1. monoclinic HfO2 (P21/c), Al on Hf's site next to interstitial Li, charge +1, spin 1/2, about C1 symmetry, nucleus: O with 1 Al at 1.90 Å, 1 Li at 1.92 Å, 1 O at 2.17 Å and 2 Hf at 2.20 to 2.74 Å, with the most spin: HSE p-projected spin magnetization within the atom's PAW sphere 0.440 electrons
2. α-Al2O3 (R-3c), Au on Al's site, charge +1, spin 1/2, about C1 symmetry, nucleus: O with 3 Al at 1.90 to 2.08 Å and 1 Au at 2.01 Å, 2.01 Å from the atom with the most spin: HSE p-projected spin magnetization within the atom's PAW sphere 0.027 electrons